Compound  Symmetry  Method  Enthalpy of mixing ΔH<sub>mix</sub> from the Immm end members Sc<sub>3</sub>SeS<sub>2</sub> and Sc<sub>3</sub>SeTe<sub>2</sub> [meV/atom]
Sc6Se2Te3S  C2  r²SCAN  -15.49